Computed values

r2SCAN run on YMgGa [P63/mmc, No. 194] finished: 4d orbital population per Y atom (occupied states) = 2.5, centroid of the occupied Y 4d PDOS (EF = 0) = -1.91 eV, 4s orbital population per Ga atom (occupied states) = 1.3, centroid of the occupied Ga 4s PDOS (EF = 0) = -6.30 eV, 4p orbital population per Ga atom (occupied states) = 2.8, centroid of the occupied Ga 4p PDOS (EF = 0) = -1.89 eV
r2SCAN run on YAu4In3 [R-3m] finished: 5p orbital population per In atom (occupied states) = 2.2, centroid of the occupied In 5p PDOS (EF = 0) = -3.81 eV
r²SCAN+rVV10 run on In2Sn2S5 [C2/m, No. 12] finished: 3p orbital population per S atom (occupied states) = 4.6, occupied S 3p band center relative to the valence band maximum = -3.59 eV
r²SCAN+rVV10 run on CuTeSe2 [Cm, No. 8] finished: 4p orbital population per Se atom (occupied states) = 4.5, centroid of the occupied Se 4p PDOS (EF = 0) = -3.26 eV
r2SCAN run on KPtGe2 [Cmcm, No. 63] finished: 3p orbital population per K atom (occupied states) = 6.0, centroid of the occupied K 3p PDOS (EF = 0) = -14.73 eV, 5d orbital population per Pt atom (occupied states) = 9.0, centroid of the occupied Pt 5d PDOS (EF = 0) = -3.74 eV, 4s orbital population per Ge atom (occupied states) = 1.6, centroid of the occupied Ge 4s PDOS (EF = 0) = -8.11 eV
r2SCAN run on Ga2Si2O7 [C2/m, No. 12] finished: 2p orbital population per O atom (occupied states) = 5.1, occupied O 2p band center relative to the valence band maximum = -2.57 eV
r2SCAN run on Gd2RuGa6 [Fm-3m, No. 225] finished: 5d orbital population per Gd atom (occupied states) = 2.3, centroid of the occupied Gd 5d PDOS (EF = 0) = -2.72 eV, 4f orbital population per Gd atom (occupied states) = 7.0, centroid of the occupied Gd 4f PDOS (EF = 0) = -5.45 eV, 4d orbital population per Ru atom (occupied states) = 7.5, centroid of the occupied Ru 4d PDOS (EF = 0) = -2.20 eV
r2SCAN run on Fr3MnH6 [Fm-3m] finished: 3d orbital population per Mn atom (occupied states) = 5.3, centroid of the occupied Mn 3d PDOS (EF = 0) = -4.28 eV, 1s orbital population per H atom (occupied states) = 1.5, centroid of the occupied H 1s PDOS (EF = 0) = -4.18 eV
r2SCAN run on GaSb2O6 [P42/mnm] finished: 4s orbital population per Ga atom (occupied states) = 0.6, centroid of the occupied Ga 4s PDOS (EF = 0) = -9.31 eV, 4p orbital population per Ga atom (occupied states) = 0.7, centroid of the occupied Ga 4p PDOS (EF = 0) = -7.26 eV, 5s orbital population per Sb atom (occupied states) = 1.0, centroid of the occupied Sb 5s PDOS (EF = 0) = -10.24 eV
r2SCAN run on ScCoNiIn [F-43m, No. 216] finished: 5s orbital population per In atom (occupied states) = 1.2, centroid of the occupied In 5s PDOS (EF = 0) = -6.57 eV, 5p orbital population per In atom (occupied states) = 2.8, centroid of the occupied In 5p PDOS (EF = 0) = -2.97 eV
r2SCAN run on EuCoGe3 [I4mm, No. 107] finished: 5d orbital population per Eu atom (occupied states) = 2.0, centroid of the occupied Eu 5d PDOS (EF = 0) = -3.72 eV, 4f orbital population per Eu atom (occupied states) = 6.8, centroid of the occupied Eu 4f PDOS (EF = 0) = -0.42 eV, 3d orbital population per Co atom (occupied states) = 8.0, centroid of the occupied Co 3d PDOS (EF = 0) = -1.74 eV
r2SCAN run on Hf2Fe2Al [Cmmm, No. 65] finished: 5d orbital population per Hf atom (occupied states) = 3.2, centroid of the occupied Hf 5d PDOS (EF = 0) = -2.46 eV, 3d orbital population per Fe atom (occupied states) = 6.8, centroid of the occupied Fe 3d PDOS (EF = 0) = -2.53 eV, 3p orbital population per Al atom (occupied states) = 2.4, centroid of the occupied Al 3p PDOS (EF = 0) = -2.83 eV
r2SCAN run on Pd8AuSb2 [C2/m, No. 12] finished: 4d orbital population per Pd atom (occupied states) = 9.4, centroid of the occupied Pd 4d PDOS (EF = 0) = -2.73 eV, 5d orbital population per Au atom (occupied states) = 9.7, centroid of the occupied Au 5d PDOS (EF = 0) = -3.98 eV, 5s orbital population per Sb atom (occupied states) = 1.6, centroid of the occupied Sb 5s PDOS (EF = 0) = -10.21 eV
r²SCAN+rVV10 run on RbPbBr3 [Pnma, No. 62] finished: 4p orbital population per Rb atom (occupied states) = 6.0, occupied Rb 4p band center relative to the valence band maximum = -9.61 eV, 6s orbital population per Pb atom (occupied states) = 2.0, occupied Pb 6s band center relative to the valence band maximum = -6.42 eV, 6p orbital population per Pb atom (occupied states) = 1.4, 4p orbital population per Br atom (occupied states) = 5.5
r²SCAN+rVV10 run on Ba8As3PCl4 [R-3m, No. 166] finished: 5p orbital population per Ba atom (occupied states) = 6.0, occupied Ba 5p band center relative to the valence band maximum = -12.87 eV, 4s orbital population per As atom (occupied states) = 1.8, occupied As 4s band center relative to the valence band maximum = -8.28 eV, 4p orbital population per As atom (occupied states) = 5.0, occupied As 4p band center relative to the valence band maximum = -0.36 eV
r2SCAN run on LaAuInGa [F-43m] finished: 5s orbital population per In atom (occupied states) = 1.1, centroid of the occupied In 5s PDOS (EF = 0) = -5.61 eV, 5p orbital population per In atom (occupied states) = 2.0, centroid of the occupied In 5p PDOS (EF = 0) = -3.00 eV, 4s orbital population per Ga atom (occupied states) = 1.3, centroid of the occupied Ga 4s PDOS (EF = 0) = -5.81 eV